crystal & space group & functional & result \\
\hline
Mn9Co4Ga11 & Cm & DFT-r2SCAN & states at the Fermi level per eV per atom of its element (Mn 3d) 0.57; states at the Fermi level per eV per atom of its element (Co 3d) 0.69; states at the Fermi level per eV per atom of its element (Ga 4s) 0.042; states at the Fermi level per eV per atom of its element (Ga 4p) 0.22 \\
orthorhombic CeRhGa & #62 & DFT-r2SCAN & states at the Fermi level per eV per atom of its element (Ce 5d) 0.62; states at the Fermi level per eV per atom of its element (Ce 4f) 2.37; states at the Fermi level per eV per atom of its element (Rh 4d) 0.32; states at the Fermi level per eV per atom of its element (Ga 4s) 0.029; states at the Fermi level per eV per atom of its element (Ga 4p) 0.43 \\
cubic RbAg7Br12 & #204 & r2SCAN+rVV10 & states at the Fermi level per eV per atom of its element (Ag 4d) 0.74; states at the Fermi level per eV per atom of its element (Br 4p) 0.91 \\
cubic ZrNiPdGa & #216 & DFT-r2SCAN & states at the Fermi level per eV per atom of its element (Zr 4d) 0.96; states at the Fermi level per eV per atom of its element (Ni 3d) 0.89; states at the Fermi level per eV per atom of its element (Pd 4d) 0.37; states at the Fermi level per eV per atom of its element (Ga 4s) 0.030; states at the Fermi level per eV per atom of its element (Ga 4p) 0.45 \\
monoclinic Rh8Pt3 & #12 & DFT-r2SCAN & states at the Fermi level per eV per atom of its element (Rh 4d) 1.44; states at the Fermi level per eV per atom of its element (Pt 5d) 1.01 \\
orthorhombic Ti2CBi & #59 & r2SCAN+rVV10 & states at the Fermi level per eV per atom of its element (Ti 3d) 0.54; states at the Fermi level per eV per atom of its element (C 2p) 0.047; states at the Fermi level per eV per atom of its element (Bi 6s) 0.026; states at the Fermi level per eV per atom of its element (Bi 6p) 0.23 \\
monoclinic Zr2Ti3S2 & #12 & DFT-r2SCAN & states at the Fermi level per eV per atom of its element (Zr 4d) 0.46; states at the Fermi level per eV per atom of its element (Ti 3d) 0.86; states at the Fermi level per eV per atom of its element (S 3p) 0.035 \\
monoclinic CrSnS3 & #11 & r2SCAN+rVV10 & states at the Fermi level per eV per atom of its element (Cr 3d) 0.058; states at the Fermi level per eV per atom of its element (Sn 5s) 0.082; states at the Fermi level per eV per atom of its element (Sn 5p) 0.028; states at the Fermi level per eV per atom of its element (S 3p) 0.058 \\
tetragonal Ca2Sc4P3O2 & #139 & DFT-r2SCAN & states at the Fermi level per eV per atom of its element (Ca 3d) 0.22; states at the Fermi level per eV per atom of its element (Sc 3d) 0.82; states at the Fermi level per eV per atom of its element (P 3p) 0.049; states at the Fermi level per eV per atom of its element (O 2p) 0.049 \\
hexagonal Sc3CoIn3Ge2 & #189 & DFT-r2SCAN & states at the Fermi level per eV per atom of its element (Sc 3d) 0.54; states at the Fermi level per eV per atom of its element (Co 3d) 0.36; states at the Fermi level per eV per atom of its element (In 5s) 0.013; states at the Fermi level per eV per atom of its element (In 5p) 0.12; states at the Fermi level per eV per atom of its element (Ge 4s) 0.012; states at the Fermi level per eV per atom of its element (Ge 4p) 0.066 \\
tetragonal V2MoAu & #129 & DFT-r2SCAN & states at the Fermi level per eV per atom of its element (V 3d) 0.90; states at the Fermi level per eV per atom of its element (Mo 4d) 0.27; states at the Fermi level per eV per atom of its element (Au 5d) 0.14 \\
orthorhombic ErMnSn2 & #55 & DFT-r2SCAN & states at the Fermi level per eV per atom of its element (Er 5d) 0.65; states at the Fermi level per eV per atom of its element (Mn 3d) 0.70; states at the Fermi level per eV per atom of its element (Sn 5s) 0.039; states at the Fermi level per eV per atom of its element (Sn 5p) 0.33 \\